CH3CH2I* → CH2CH2I* + H* on Mo(110) precovered with 2.7 CH2CHCH2/nm², supercell area of 1.12 nm²
functional: harmonic transition-state theory on r2SCAN+rVV10//rev-vdW-DF2
remark: the same calculation in rev-vdW-DF2 missed its lab check on clean surfaces' barriers; the barrier may be too high, as the path starts above the reactants' lowest state; any barrier to entering the layer is left out; the saddle is mainly another motion than the bond's breaking; further bonds break past the saddle
log10 of the unblocked reaction probability per gas-surface encounter at 300 °C (no blocking by the layer): 0.0

reaction Ru(acac)2(CO)2* → Ru(CH3C(O)CHC(CH2)O)(acac)(CO)2* + H* on Ru(0001) precovered with 5.0 H per nm², 1.59 nm² cell, acac: acetylacetonate
functional: harmonic transition-state theory on optB88-vdW//rev-vdW-DF2
remark: the same calculation in rev-vdW-DF2 missed its lab check on clean surfaces' barriers; the search may have missed a lower arrangement of the layer; any barrier to entering the layer is left out; may be too fast, as any rise to the separated fragments isn't counted
log10 of the unblocked reaction probability per gas-surface encounter at 300 °C (no blocking by the layer): 0.0